{"compound": "Zr (zirconium)", "space_group": "P63/mmc", "system": "carbon interstitial at an ⟨a⟩ edge dislocation with {10-10} glide plane, b = 1/3⟨11-20⟩, line direction [0001], slip plane (1-100), one defect per 10.2 Å of dislocation line", "method": "GGA-PBEsol", "C nearest-neighbour distance in bulk [Å]": 2.25, "Lowdin charge of C, bulk [e]": -0.68}
{"compound": "Co (cobalt metal)", "space_group": "P63/mmc", "system": "carbon interstitial at an ⟨a⟩ edge dislocation with {10-10} glide plane, b = 1/3⟨11-20⟩, line direction [0001], slip plane (1-100), one defect per 8.2 Å of dislocation line", "method": "RPBE", "shortest interatomic distance to C at the core [Å]": 1.86, "net charge of C at the dislocation core from Löwdin population analysis [e]": -1.01, "Hirshfeld magnetic moment of C at the dislocation core [μB]": 0.08, "distance r from the core center, most stable site [Å]": 2.6, "excess Voronoi volume of its most stable site in the clean dislocation core [%]": 8.2}